| Crystal | Case | Method | Remark | Smallest-magnitude principal component of A(²⁷Al) [MHz] | Aluminum-27 A-tensor principal value ranked second by magnitude [MHz] | Largest-magnitude principal value of the ²⁷Al hyperfine tensor [MHz] |
|---|---|---|---|---|---|---|
| w-AlN | complex formed by an oxygen-for-nitrogen substitution and a magnesium-for-aluminum substitution (O$_{\mathrm{N}}$–Mg$_{\mathrm{Al}}$), charge +1, spin 1/2, about Cs symmetry, nucleus: Al with 4 N at 1.87 to 1.91 Å, 1.91 Å from the atom with the most spin | HSE06 | the isotropic part lacks core polarization | -23.5 | -27.5 | -28.5 |
| alpha-Al$_2$O$_3$ | complex formed by a lanthanum-for-aluminum substitution and a carbon-for-aluminum substitution (La$_{\mathrm{Al}}$–C$_{\mathrm{Al}}$), charge +2, spin 1/2, about C1 symmetry, nucleus: Al with 6 O at 1.80 to 1.98 Å, 1.85 Å from the atom with the most spin | HSE06 | the isotropic part lacks core polarization | -25.6 | -26.6 | -27.9 |